Calculated properties

Cs2PbO2 [P-1, #2] by HSE06 → calculated electronic band gap 2.70 eV
GdTi3Te6 [C2/m, #12] by r²SCAN+rVV10 → mass density 6.17 g/cc, atomisation energy per atom 4.43 eV per atom
Li7Sn2 [Cmmm, #65] by r²SCAN → mass density 2.98 g/cc, E_compound − E_competing phases 3 meV per atom, atomisation energy per atom 2.36 eV per atom, D(E_F) 0.14 per eV per atom [measured: density = 2.99 g/cm³ (orthorhombic, directly measured density)]
Nb2I7 [C2, #5] by r²SCAN+rVV10 → mass density 5.46 g/cc, E_compound − E_competing phases 73 meV per atom, atomisation energy per atom 3.16 eV per atom
K2OsO2(OH)4 [I4/mmm, #139] by HSE06 → calculated electronic band gap 1.73 eV
Sc3Co3Ge2Si [P-62m, #189] by r²SCAN → mass density 5.86 g/cc, E_compound − E_competing phases 6 meV per atom, atomisation energy per atom 5.00 eV per atom, D(E_F) 0.27 per eV per atom
Ti5Cl4 [P3m1, #156] by r²SCAN+D4 → magnetic moment per atom 0.04 Bohr magnetons per atom
chromium dichloride (CrCl2) [I4/mcm, #140] by r²SCAN+U+rVV10 → magnetic moment per atom 0.00 Bohr magnetons per atom
MnRuP [P-62m, #189] by r²SCAN → V/N 13.4 Å3/atom
CaCd2ZnPo4 [I-42m, #121] by r²SCAN+rVV10 → mass density 6.38 g/cc, atomisation energy per atom 2.56 eV per atom
WO2F2 [P212121] by r²SCAN+rVV10 → formation enthalpy -2.54 eV per atom
UTaTe8 [P4/mcc, #124] by r²SCAN → V/N 32.4 Å3/atom
LaCuSiH [P4/nmm, #129] by r²SCAN → formation enthalpy -0.64 eV per atom
AgAl3S5 [P1] by G₀W₀@r²SCAN, before the exciton → calculated QP gap E_g (G₀W₀, no e–h interaction) 4.17 eV
potassium lithium sulphate (KLiSO4) [R3, #146] by HSE06 → calculated minimum vertical gap between the valence and conduction bands 7.12 eV, mass density 2.25 g/cc, E_compound − E_competing phases 16 meV per atom [measured: KLiSO4 (hexagonal, P63): density = 2.39 g/cm³]
RbErZnO3 [P63/mmc, #194] by r²SCAN → mass density 6.10 g/cc, E_compound − E_competing phases 92 meV per atom
EuLu2ZnAl2 [I4/mmm, #139] by GGA-PBE → magnetic moment per atom 0.00 Bohr magnetons per atom
Co3O5 [C2/c, #15] by r²SCAN+U → calculated electronic band gap 0.65 eV
Rb2HgF4 [I4/mmm, #139] by HSEsol → formation enthalpy -2.26 eV per atom
LiGe [P42/mmc, #131] by r²SCAN → formation enthalpy -0.24 eV per atom
KOs2O5(OH) [C2] by r²SCAN+rVV10 → magnetic moment per atom 0.00 Bohr magnetons per atom
Ti3Cd2C2 [R-3m, #166] by r²SCAN → mass density 6.48 g/cc, E_compound − E_competing phases -51 meV per atom, atomisation energy per atom 5.19 eV per atom, D(E_F) 0.32 per eV per atom
Rb3Au2Br [Cmmm, #65] by r²SCAN → mass density 5.17 g/cc, E_compound − E_competing phases 24 meV per atom, atomisation energy per atom 2.59 eV per atom
CsAgPtTe2 [P2/m] by r²SCAN → mass density 7.25 g/cc, E_compound − E_competing phases 60 meV per atom, atomisation energy per atom 3.36 eV per atom